crystal; case; functional; remark; average formation energy per adsorbate at a coverage of 8.3 nm⁻², relative to gas-phase O2 [eV]; average formation energy per adsorbate at a coverage of 10.8 nm⁻², relative to gas-phase O2 [eV]
Ni2Al3(10-11)-Al surface carrying an atomic O adlayer; slab area 1.21 × 10⁻¹⁴ cm² per cell; optB88-vdW//rev-vdW-DF2; "not checked against measurements; the surface itself rearranges; lies above a mixture of thinner and denser layers in rev-vdW-DF2"; -4.55; -4.54